DFT results

Crystal & Symmetry & Case & Functional & Remark & Result & expt. \\
\hline
Zr$_2$MoGe$_6$ & C222 & - & DFT (PBEsol) & - & enthalpy of formation -0.49 eV/atom & - \\
wurtzite CdSe & - & +6.75% [11$\bar{2}$0]/[0001] shear strain & TPSS & - & effective mass of electrons 0.07 m0 & unstrained CdSe (P63mc): electron mass 0.13 m_e (at Γ) \\
NbRu$_2$Pt & P4/mmm & - & HSE06 hybrid DFT & - & density of states within about 0.2 eV of the Fermi energy 0.430 states/eV per atom; average band velocity magnitude at E$_F$ 7.331 10⁵ m/s & - \\
RbLaO$_2$ & R$\bar{3}$m & - & DFT (PBEsol) & - & effective mass of electrons 0.68 m0 & - \\
PtPdSi$_2$ & Fm$\bar{3}$m & - & TM & - & volume 13.9 A^3/atom & - \\
FeAl & Pm-3m & -2% uniaxial strain along [110] & MEAM (force field) & - & E$_{strained}$ − E$_{unstrained}$ 1.818 meV atom⁻¹; uniaxial stress (tension positive) -2.208 GPa & - \\
Ga$_2$Al$_2$BAs$_5$ & P1 & P1-type order, 63% pairs of dissimilar atoms & MACE-MPA-0+D3(BJ) (machine-learned potential) & - & B$_0$ 80 GPa & - \\
C14H10N2 & P21/c & at 0.5 GPa & rVV10 & - & lowest zone-center optical phonon frequency (negative if imaginary) 57.44 cm⁻¹ & - \\
Ti$_4$RhCo$_3$ & P4/mmm & - & MACE-MPA-0 (machine-learned potential) & - & shear modulus (VRH average) 31.77 GPa; modulus of elasticity (Hill average) 89.55 GPa; elastic tensor component C$_{11}$ 195.4 GPa; elastic tensor component C$_{12}$ 142.1 GPa; elastic tensor component C$_{13}$ 157.2 GPa; elastic tensor component C$_{33}$ 177.9 GPa & - \\
SnAl$_2$GeP$_4$ & Fmm2 & - & DFT (PBEsol) & - & enthalpy of formation -0.17 eV/atom & - \\
Ti$_6$PdSn & P3 & - & optB86b-vdW & doubtful: it includes the strain energy of another functional's geometry & energy relative to the Pm$\bar{3}$ ordering -22.96 meV atom⁻¹ & - \\
NaBa$_2$Fe$_2$N$_3$ & C2/c & - & DFT (PBEsol) & - & highest spin magnetic moment among all atomic sites 1.803 μB & - \\